At the hybrid DFT (HSE06) level, KNa(BF4)2 (R32) shows a formation enthalpy of -3.1 eV atom⁻¹.
According to DFT (r2SCAN), La2CuFeO6 (R-3) has a formation enthalpy of -2.6 eV atom⁻¹.
According to HSEsol, BaAu2S2 (I4/mmm) has a formation enthalpy of -0.7 eV atom⁻¹.
At the DFT (PBEsol) level, WBO4 (I4_1/amd) shows a formation enthalpy of -2.2 eV atom⁻¹.
Experimentally, CuWO4 (P-1) has a formation enthalpy of -1105 kJ/mol (298 K). According to DFT (r2SCAN), triclinic CuWO4 (P-1) has a formation enthalpy of -1.8 eV atom⁻¹.
According to DFT (PBE), Be4SiN4 (Pmma) has a formation enthalpy of -1.1 eV atom⁻¹.
At the r2SCAN+U level, orthorhombic NaMnO2 shows a formation enthalpy of -2.1 eV atom⁻¹.
According to DFT (PBEsol), TiCo2Be (Fm-3m) has a formation enthalpy of -0.5 eV atom⁻¹.
According to r2SCAN+rVV10, Pb3(CO3)2(OH)2 (C2) has a formation enthalpy of -1.4 eV atom⁻¹.
According to r2SCAN+rVV10, Li2H2SeS (Pma2) has a formation enthalpy of -0.8 eV atom⁻¹.
At the DFT (r2SCAN) level, Rb2CuBr6 (C2/c) shows a formation enthalpy of -1.0 eV atom⁻¹.
Experiment gives CsBF4 (Pnma) a formation enthalpy of -1887.8 kJ/mol (298 K). At the r2SCAN+rVV10 level, CsBF4 (I41/amd) shows a formation enthalpy of -3.2 eV atom⁻¹.